DFT results

Calculations on Al-terminated θ-CuAl₂(001) with one Cu atom 3.5 Å below the surface replaced by Mg with r2SCAN+rVV10 on rescaled rev-vdW-DF2 geometries (remark: the same calculation in rev-vdW-DF2 missed its lab check on pure metals) yield an E_sub (Mg replacing Cu, solid Mg and Cu as references) of 1.92 eV.
Calculations on MoO2Cl2 adsorbed on a full inhibitor layer of acetylacetone (enol) (bound by Hacac → C5H7O2* + H*; 0.7 per nm²) on non-crystalline SiO₂ with 4.1 surface OH groups per square nanometer (1.45 nm² cell) with transition-state theory on rev-vdW-DF2//r2SCAN+rVV10 (remark: not checked against measurements; one patch of a glass that a learned potential made; the slab has a lower form; with estimated vibrations) yield an E_a(molecular desorption, 400 °C) in the Arrhenius rate law of 0.67 eV, a log10 of the first-order rate constant for molecular desorption in s⁻¹ at 250 °C of 10.0, a log10 of the first-order rate constant for molecular desorption in s⁻¹ at 400 °C of 11.4 and a log10 of the first-order rate constant for molecular desorption in s⁻¹ at 550 °C of 12.3.